Computed values

| formula | space group | system | theory | result |
|---|---|---|---|---|
| tetragonal Mn-Co compound MnCo | P4/nmm, #129 | - | r2SCAN meta-GGA | enthalpy of formation -0.1 eV atom⁻¹ |
| triclinic hafnium molybdenum oxide (Hf₂MoO₆) | P1̄, #2 | - | the RPA on the spins' coupling (on r²SCAN+U's orbitals) | E_AFM − E_FM (RPA) 0.0 meV per magnetic atom |
| tetragonal Hf-Re-Ir compound Hf₁₂Re₃Ir₄₉ | I4/mmm, #139 | - | r2SCAN meta-GGA | calculated density 20.87 g/cm³; E_compound − E_competing phases -5 meV atom⁻¹; cohesive energy of the solid 7.68 eV atom⁻¹; N(E_F) 0.48 per eV per atom |
| rhombohedral MgSiO₂(TeO₃) | R3̄, #148 | - | r²SCAN+rVV10 | magnetization M 0.0 μB per atom |
| monoclinic iron oxide (Fe₂₃O₃₂) | C2/m, #12 | - | r²SCAN+U | volume 11 Å³ per atom |
| trigonal Ni₄AlPSe₄ | P3̄m1, #164 | - | r²SCAN+rVV10 | volume 17 Å³ per atom |
| monoclinic bismuth nickel sulfide (Bi₂Ni₂S₅) | C2/m, #12 | - | r2SCAN meta-GGA | calculated density 6.30 g/cm³; E_compound − E_competing phases 57 meV atom⁻¹; cohesive energy of the solid 3.58 eV atom⁻¹ |
| rhombohedral Y-Mg-Co-Ni compound Y₂MgCo₅Ni₄ | R3m, #160 | u: 5.9, double counting: fixed, bands: pbesol, kelvin: 600 | PBEsol+DMFT at 600 K with U = 5.9 eV and a fixed double counting, paramagnetic | DMFT bandgap E_g in the PM phase 0.0 eV; DMFT mass enhancement 1.91; γ per formula unit (DMFT) 96.7 mJ/(mol K²); largest persistent on-site moment along one axis in the paramagnetic DMFT solution 0.79 μ_B; max. local √⟨m_z²⟩ (DMFT) 1.57 μ_B |